Crystal, Symmetry, Case, Theory, Remark, Result
hexagonal yttrium oxysulfide, -, Cr(Y), r²SCAN with HSE06 band edges, -, FWHM at 300 K of the luminescence from electron capture by a centre of charge 0 0.64 eV
Na3SiSe4, P2_1/c, "N(Se), 4e site (0.48, 0.15, 0.22)", r²SCAN+rVV10 with HSE06 band edges, -, FWHM at 300 K of the luminescence from electron capture by a centre of charge 0 0.53 eV
Cd3Se2S, Cc, "S on Cd's site, site 4a at 0.02 0.42 0.01", r²SCAN+rVV10 with HSE06 band edges, -, FWHM at 300 K of the luminescence from electron capture by a centre of charge +1 0.40 eV
Al2Sn(BO3)2F2, I4_1/amd, Mg(Al), r²SCAN with HSE06 band edges, further charges may be stable, FWHM at 300 K of the luminescence from electron capture by a centre of charge 0 0.71 eV